delafossite CuAlO2 (space group R-3m) (-0.8% biaxial strain in the (0001) plane) was studied in WC, where its effective mass of electrons equals 0.64 m₀.
AlGa$_3$In$_2$N$_6$ (space group P3m1) (-1.6% (11-20) biaxial strain) was studied in DFT-PBE, where its effective mass of electrons equals 0.11 m₀.
Within revPBE, a sheet of WMoTe4 (remark: doubtful) is found to have an effective mass of electrons of 0.51 m₀.
InN$_2$Y (space group C2/m) (C2/m ordering) was studied in DFT-PBEsol, where its effective mass of electrons equals 0.10 m₀.
Li2BiNbO6 (space group Amm2) (-3% uniaxial strain along [010]) was studied in LAK (remark: doubtful), where its effective mass of electrons equals 0.70 m₀.
Within DFT-r2SCAN, Hf$_2$O$_9$Pb$_3$Sn (space group Pm) (remark: doubtful) is found to have an effective mass of electrons of 0.36 m₀.
Within revTPSS, GaIn4P5 (space group Imm2) (at 0.5 GPa) is found to have an effective mass of electrons of 0.07 m₀.
Within DFT-PBE, ordered InP$_{0.5}$As$_{0.5}$ (space group P3m1) (remark: doubtful: the gap is so narrow that the bands may be inverted) is found to have an effective mass of electrons of 0.03 m₀.